Computed values

crystal & symmetry & system & theory & electron work function [eV] \\
\hline
CaAg$_{2}$Ga & Pnma & (110)-oriented surface & r²SCAN & 3.6 \\
ThOs$_{2}$Ge$_{2}$ & I4/mmm & (103)-oriented surface & r2SCAN+rVV10 & 4.5 \\
Pr$_{2}$Pd$_{4}$P$_{3}$ & I$\bar{4}$m2 & (112)-oriented surface & r²SCAN & 4.0 \\
La$_{2}$UTc$_{2}$ & C2/c & (111)-oriented surface & r2SCAN+rVV10 & 2.9 \\
Ge₂Mn₆Sn₄Y (0001) & P6/mmm, No. 191 & - & r²SCAN & 4.6 \\
Ta$_{2}$Cr & I4/mmm & (105)-oriented surface & r2SCAN+rVV10 & 4.3 \\
Fe4Ge & I4/m & (231) surface & r²SCAN & 4.4 \\
Mn3Pd20P6 & Fm-3m & (100) surface & r²SCAN & 4.8 \\